DFT results

r2SCAN predicts that tetragonal Y5PdTe4 (I4/m) (remark: the magnetic order is undecided) has a highest magnetic moment on any atom of 0.04 Bohr magnetons, a net magnetization of 0.03 T, a magnitude of the spin polarisation P at the Fermi energy of 45 % and an energy by which FM order is favored over the best competing order of 1 meV per magnetic atom.